RPBE//rev-vdW-DF2 run on elementary step CH3C(CH2)C(CH3)CHO* + O* → CH3C(CH)C(CH3)CHO* + OH* on Ru(10-15) finished: Ea relative to separately adsorbed reactants = 2.00 eV
r2SCAN+rVV10//rev-vdW-DF2 run on the reaction Mo(OH)* + H* → Mo* + H2O* on Mo(321) (remark: the same calculation in rev-vdW-DF2 missed its lab check; the saddle is only one stage's, and another may be higher; DFT didn't follow the whole path) finished: Ea relative to separately adsorbed reactants = 2.09 eV